Calculated properties

[r2SCAN] D023 Ag₃Mg: real permittivity ε′ at 633 nm = -17, absorptive part ε2 of the complex permittivity for 633 nm light = 2.1
[r2SCAN+U] orthorhombic CuAgBa₄O₆ in Cmcm, no. 63: shortest Cu–O bond length = 1.84 Å, shortest Ag–O bond length = 2.10 Å, shortest Ba–O bond length = 2.59 Å
[r2SCAN] NiIr3Ge4 in Pm: average Bader volume per Ni atom = 12.2 Å³, average Bader volume per Ir atom = 18.5 Å³, average Bader volume per Ge atom = 13.3 Å³
[r2SCAN] Ni6AlGe in P4/mmm: mean net atomic charge of Ni from Bader analysis = -0.36 e, mean net atomic charge of Al from Bader analysis = 2.02 e, mean net atomic charge of Ge from Bader analysis = 0.16 e
[r2SCAN+U] trigonal InFe₂Ba₃O₉ in P3̄m1, no. 164: magnetic moment per atom = 0.47 μ_B/atom
[r2SCAN+rVV10] tetragonal Ti₂SiAsTe₂ in P4̄m2, no. 115: enthalpy of formation = -0.72 eV per atom
[r2SCAN] orthorhombic PbKBrF₂ in Cmcm, no. 63: Br 4p orbital occupancy per atom = 5.6, bromine 4p band centre (filled states only, valence band top at zero) = -0.57 eV, F 2p orbital occupancy per atom = 5.7, fluorine 2p band centre (filled states only, valence band top at zero) = -3.00 eV
[r2SCAN] hexagonal MgNH in P6/m, no. 175: VB1–VB2 splitting = 0.00 eV
[r2SCAN] orthorhombic MoYC₂ in Pnma, no. 62: shear elastic modulus = 111 GPa, elastic modulus (E) = 283 GPa, Poisson's ratio = 0.27, calculated density = 6.66 g cm⁻³, bulk modulus −V(∂P/∂V) = 204 GPa, Ranganathan–Ostoja-Starzewski anisotropy index = 0.12
[r2SCAN] hexagonal Pt₂Mg₃Sc₃ in P6̄2m, no. 189: absorption cross section per unit volume of a small sphere in water from 400 to 700 nm = 25 μm²/μm³, absorption cross section per unit volume of a small sphere in water from 700 to 1350 nm = 4.9 μm²/μm³
[r2SCAN+rVV10 shifted to the HSE06 gap] alpha-ZrNI in Pmmn: refractive index na at 589 nm = 2.82, refractive index for 589 nm light polarised parallel to the b-axis = 2.57, index of refraction along c at a wavelength of 589 nm = 2.44
[r2SCAN] SrMg4Ge2 in P42/mnm: calculated band gap = 0.00 eV
[r2SCAN] BaPt2As2 in P21/m: orbital-resolved DOS at EF for Ba 5d (eV⁻¹ per Ba atom) = 0.42, orbital-resolved DOS at EF for Pt 5d (eV⁻¹ per Pt atom) = 0.48, orbital-resolved DOS at EF for As 4s (eV⁻¹ per As atom) = 0.059, orbital-resolved DOS at EF for As 4p (eV⁻¹ per As atom) = 0.55
[r2SCAN] TaNb3Ga2C2 in P3m1 (remark: metallic, and in good metals electrons carry most of the heat): Pugh's ductility index (B/G) = 1.68, compressional wave velocity = 6.21 km s⁻¹, transverse speed of sound = 3.58 km s⁻¹, average sound velocity = 3.97 km s⁻¹, ΘD = 486 K, glass limit of κ_lat = 1.3 W/mK
[r2SCAN] hexagonal Co₆ErGe₆ in P6/mmm, no. 191: nearest-neighbour Ge–Ge distance = 2.41 Å, shortest Co–Ge bond length = 2.42 Å, shortest Er–Ge bond length = 2.68 Å
[r2SCAN] tetragonal Mg₄As₂O in I4/mmm, no. 139: shortest Mg–O bond length = 2.04 Å, shortest Mg–As bond length = 2.65 Å
[r2SCAN] wöhlerite (NbZrCa₄Na₂Si₄O₁₇F): shortest Si–O bond length = 1.60 Å, shortest Nb–O bond length = 1.83 Å, shortest Zr–O bond length = 2.07 Å, shortest Na–F bond length = 2.20 Å, shortest Ca–F bond length = 2.25 Å, shortest Ca–O bond length = 2.27 Å
[r2SCAN] orthorhombic Pt₂Pd₃Fe in Cmmm, no. 65: mean atomic volume = 14.7 Å3/atom
[r2SCAN+rVV10] CaB2Se6 in Cmce: c-axis electron effective mass = 0.97 m₀, effective mass of electrons along the crystallographic a axis = 1.3 m₀, electron effective mass along [010] = 1.6 m₀
[r2SCAN] tetragonal GaFe₃ in I4/mmm, no. 139: colour parameter L* = 78, a* = 0.00, b* value = 2, chroma in the CIE L*a*b* colour space = 2
[r2SCAN with spin–orbit coupling] IrTlPbH6 in P3m1: spin-orbit-induced spin splitting in the valence band = 140 meV, spin splitting ΔCB = 210 meV
[r2SCAN] tetragonal RhScLaSi₂ in I4̄m2, no. 119: colour parameter L* = 77, a* = 0.00, b* value = 3, chroma in the CIE L*a*b* colour space = 3
[r2SCAN] ZrTiSnC in P-3m1: enthalpy of formation = -0.81 eV per atom
[r2SCAN] orthorhombic SnRhCuSe₄ in Imma, no. 74: density-of-states mass of conduction electrons = 0.37 m₀, effective DOS Nc (T = 300 K) = 5.7e+18 cm⁻³, energy separation between the two lowest conduction bands = 0.25 eV, hole effective mass mh* = 1.0 m₀, density-of-states mass md* for holes = 2.3 m₀, hole effective density of states (Nv) at room temperature = 8.7e+19 cm⁻³
[r2SCAN] monoclinic CmZr₂F₁₂ in C2/m, no. 12: curium 6d projected DOS at the Fermi energy per eV per curium atom = 0.012, curium 5f projected DOS at the Fermi energy per eV per curium atom = 2.60, orbital-resolved DOS at EF for Zr 4d (eV⁻¹ per Zr atom) = 0.012, orbital-resolved DOS at EF for F 2p (eV⁻¹ per F atom) = 0.21
[r2SCAN] orthorhombic AlNb₃Ta₂ in Cmmm, no. 65: ε2 at 0.5 eV excluding the intraband (Drude) term = 120, ε2 at 0.75 eV excluding the intraband (Drude) term = 65, ε2 at 1 eV excluding the intraband (Drude) term = 44, ε2 at 1.25 eV excluding the intraband (Drude) term = 35, ε2 at 1.5 eV excluding the intraband (Drude) term = 36, ε2 at 2 eV excluding the intraband (Drude) term = 26
[r2SCAN] tetragonal RhFeYSi₂ in I4̄m2, no. 119: enthalpy of formation = -0.86 eV per atom
[r2SCAN] LaZn3Al in I4mm: mean atomic volume = 19.7 Å3/atom
[HSE06] cubic Mn₂ZnS₄ in Fd3̄m, no. 227: calculated band gap in one spin channel = 2.10 eV
[r2SCAN+U] monoclinic TaCrO₄ in C2/m, no. 12: mean atomic volume = 12.5 Å3/atom
[r2SCAN] monoclinic Al₅Yb₇Ge₈ in C2/m, no. 12: average Bader volume per Yb atom = 16.7 Å³, average Bader volume per Al atom = 12.6 Å³, average Bader volume per Ge atom = 30.2 Å³
[r2SCAN+rVV10] triclinic C₂₀H₂₂Ag₂F₁₂O₄S₄ in P1̄, no. 2: enthalpy of formation = -0.60 eV per atom